IrOs$_{11}$Si$_{12}$ [#123] by r2SCAN → average volume per atom 12.7 Å³/atom
BaF$_{6}$Ni$_{2}$ [#162] by r2SCAN+U → average volume per atom 15.2 Å³/atom
Zn3H2I4 [C2/c] by HSE06 → average volume per atom 33.1 Å³/atom
Al$_{3}$As$_{4}$Tl [#31] by r2SCAN+rVV10 → average volume per atom 24.3 Å³/atom
Ca2HgSe3 [P-3m1] by r2SCAN+rVV10 → average volume per atom 25.1 Å³/atom
Mn5Fe2H13 [P-1] by r2SCAN → average volume per atom 7.4 Å³/atom
C$_{7}$Mo$_{4}$Ti$_{3}$ [#146] by r2SCAN → average volume per atom 10.2 Å³/atom
As$_{2}$Cd [#96] by r2SCAN+rVV10 → average volume per atom 23.5 Å³/atom